Simulation summary

Calculations on BaSrO2 (space group P-6m2) (-2% uniaxial strain along [11-20]) with PBEsol yield a calculated band gap of 2.67 eV.